Simulation summary

In1 O8 Pa1 V2 (I-4) by DFT-r2SCAN => μ0M 0.17 T
Cl8 Na1 Pu3 (R-3m) by r2SCAN+rVV10 => μ0M 0.64 T, spin polarization at the Fermi level 100 %
Ba2 Cu2 O6 Rh1 (R-3m) by DFT-r2SCAN => μ0M 0.22 T, spin polarization at the Fermi level -100 %
La3 Mg1 Y2 (P4/mmm) by DFT-r2SCAN => μ0M 0.053 T, spin polarization at the Fermi level 18 %
Ag1 La5 (Cm) by DFT-r2SCAN => μ0M 0.002 T, spin polarization at the Fermi level 0.0 %
Ba2 Bi1 (Pnma) by r2SCAN+rVV10 => μ0M 0.088 T, spin polarization at the Fermi level 35 %
Ca2 Fe22 O33 (P1) by r2SCAN+U => μ0M 0.52 T
Cr1 Cs2 Cu2 Te4 (C2/m) by r2SCAN+rVV10 => μ0M 0.12 T, spin polarization at the Fermi level 12 %
Mo3Fe8Ir (P3m1) by DFT-r2SCAN => μ0M 1.54 T, spin polarization at the Fermi level -39 %
Co1 Cu1 Ni1 Se4 (Imma) by DFT-r2SCAN => μ0M 0.026 T, spin polarization at the Fermi level 34 %
Nb2Ni3Ge (P63/mmc) by DFT-r2SCAN => μ0M 0.45 T, spin polarization at the Fermi level 9 %
Co7 Fe2 Y3 (R-3m) by DFT-r2SCAN => μ0M 0.93 T, spin polarization at the Fermi level -34 %
Ca2 Ge4 Mn1 Pt3 (P-4m2) by DFT-r2SCAN => μ0M 0.21 T, spin polarization at the Fermi level 3 %
O8 Pd1 Rb1 S2 (P-1) by DFT-r2SCAN => μ0M 0.066 T
K3CrPu2Se6 (C2/m) by r2SCAN+rVV10 => μ0M 0.45 T
Ni1 Pd6 Rh1 (P4/mmm) by DFT-r2SCAN => μ0M 0.46 T, spin polarization at the Fermi level -73 %